Simulation summary

* monoclinic Au₃Cd₂ [No. 12], (001) face, slab thickness = 9.5 Å: GGA-PBEsol work function 4.52 eV
* AgAl [P-6m2], (11-20) surface, 7.4 Å film: PBE+D3(BJ) work function 4.19 eV